## MgTaPd6 (P4/mmm)
PBEsol+SOC results
DOS near EF (about ±0.2 eV): 0.485 states/eV per atom

## A15 Cr3Ir, P = 15 GPa
DFT (LDA) results
DOS near EF (about ±0.2 eV): 1.346 states/eV per atom

## VTaMnGe (F-43m)
SCAN results
remark: doubtful: a missing or small moment may come from starting with too little spin, or none
DOS near EF (about ±0.2 eV): 1.183 states/eV per atom
Fermi velocity averaged over the Fermi surface: 2.555 10⁵ m/s

## ordered RhIn0.25Al0.75 (P4/mmm), (001) in-plane biaxial strain of -2%
DFT (LDA) results
DOS near EF (about ±0.2 eV): 0.289 states/eV per atom

## FeNbF6 (Fm-3m), at 4.5 GPa
DFT (r2SCAN) results
remark: doubtful: the run may have ended in a false, metastable or unconverged electronic or spin state
DOS near EF (about ±0.2 eV): 0.548 states/eV per atom
spin polarization near the Fermi level: -100 %

## Pb4CGe3 (P3m1)
optB88-vdW results
DOS near EF (about ±0.2 eV): 0.376 states/eV per atom

## Ti2AlO (P63/mmc)
WC results
DOS near EF (about ±0.2 eV): 0.612 states/eV per atom

## PtNi4In (P-6m2)
DFT (r2SCAN) results
DOS near EF (about ±0.2 eV): 1.121 states/eV per atom
spin polarization near the Fermi level: -54.36 %
max. atomic spin moment ms: 0.564 Bohr magnetons

## Co6PtPd (P4/mmm), +2.4% [110] uniaxial strain
PBEsol+SOC results
DOS near EF (about ±0.2 eV): 1.159 states/eV per atom
max. atomic spin moment ms: 1.780 Bohr magnetons
maximum absolute site-resolved orbital moment m_orb: 0.085 Bohr magnetons

## ZrCu4Ga (F-43m)
DFT (LDA) results
DOS near EF (about ±0.2 eV): 0.630 states/eV per atom

## Sc2OsPd (P4/mmm)
DFT (r2SCAN) results
DOS near EF (about ±0.2 eV): 0.280 states/eV per atom
modulus of rigidity (Hill average): 65.58 GPa
VRH Young's modulus: 170.8 GPa
stiffness matrix element C11: 254.2 GPa
stiffness matrix element C12: 92.97 GPa
stiffness matrix element C13: 97.55 GPa

## CaYLi2In2 (P-3m1)
DFT (r2SCAN) results
DOS near EF (about ±0.2 eV): 0.583 states/eV per atom

## Sr2RuAuZn6 (C2/m)
r2SCAN+SOC results
DOS near EF (about ±0.2 eV): 0.337 states/eV per atom

## Ta2Mo5 (I4/mmm)
HSE12s results
DOS near EF (about ±0.2 eV): 0.387 states/eV per atom

## Hf2TaNiSi4 (Pmm2)
DFT (r2SCAN) results
DOS near EF (about ±0.2 eV): 0.476 states/eV per atom

## Sr2Zn4Ga3Sn (P-4m2), (110) in-plane biaxial strain of -1.2%
optPBE-vdW results
DOS near EF (about ±0.2 eV): 0.361 states/eV per atom

## Ru3Pt2NiAl2 (P4/mmm)
DFT (r2SCAN) results
DOS near EF (about ±0.2 eV): 0.884 states/eV per atom

## IrPtNiSi3 (Pmm2)
DFT-PBEsol results
DOS near EF (about ±0.2 eV): 0.419 states/eV per atom

## Zr2Mo2CN3 (Imm2), +0.5% [010] uniaxial strain
SOGGA results
DOS near EF (about ±0.2 eV): 0.443 states/eV per atom

## Co4CdIn3 (P4/mmm), at the lattice parameters of Co4ZnIn3
r2SCAN+rVV10 results
DOS near EF (about ±0.2 eV): 0.490 states/eV per atom

## Ca2CuO3 (Immm), P = 5 GPa
DFT (r2SCAN) results
DOS near EF (about ±0.2 eV): 0.113 states/eV per atom

## ScRuZn5 (P4/mmm)
MS-PBEl results
DOS near EF (about ±0.2 eV): 0.584 states/eV per atom

## TiFe4In (F-43m)
AM05+SOC results
remark: doubtful
DOS near EF (about ±0.2 eV): 0.688 states/eV per atom
max. atomic spin moment ms: 1.902 Bohr magnetons
maximum absolute site-resolved orbital moment m_orb: 0.049 Bohr magnetons

## LaTeSe2O (P4/nmm), (001) in-plane biaxial strain of +0.75%
MVS results
DOS near EF (about ±0.2 eV): 0.155 states/eV per atom